Within r2SCAN+D3(BJ)-ATM, Fr2LuAgBr6 (space group Fm-3m) (-0.75% uniaxial strain along [110]) is found to have a V/N of 34.6 Å³ per atom.
NiBiIn4 (space group P4/mmm) was studied in HSE12s+SOC, where its V/N equals 25.4 Å³ per atom.
BeZn2STe2 (space group P63mc) (+1.5% biaxial strain in the (11-20) plane) was studied in r2SCAN (remark: without LO-TO splitting), where its highest-frequency Γ mode without LO–TO splitting equals 563 1/cm.
ScTi3Ag4 (space group I4mm) was studied in rev-vdW-DF2 (remark: doubtful: it includes the strain energy of another functional's geometry), where its formation energy from the elements equals -0.07 eV/atom.
ZrGe2CuN (space group P4/mmm) was studied in r2SCAN+SOC, where its density of states within about 0.2 eV of the Fermi energy equals 0.319 states/eV per atom.
Within r2SCAN, FeCoB (space group Ima2) is found to have a density of states within about 0.4 eV of the Fermi energy of 0.517 states/eV per atom, a spin polarisation in the vicinity of the Fermi level of -52.72 %, a Γ-point frequency of the computational cell's topmost phonon branch of 559.8 1/cm, a maximum site-projected spin moment of 2.561 μB and a mixing enthalpy with respect to I4/mcm Fe2B and I4/mcm Co2B of -22.18 meV atom⁻¹.
PdIn (space group Pm-3m) (+2.25% uniaxial strain along [111], other dimensions held) was studied in r2SCAN, where its mean distance to the closest neighbouring atom equals 2.836 Å, its shortest In–X distance (X in the first shell) equals 2.836 Å and its maximum first-shell In–neighbour separation r_max equals 2.893 Å.
Be2Zn2TeS3 (space group Cm) was studied in HSE06 (remark: doubtful: it includes the strain energy of another functional's geometry), where its mixing enthalpy with respect to Cm BeZnS2 and Cm BeZnTe2 equals 49.37 meV atom⁻¹.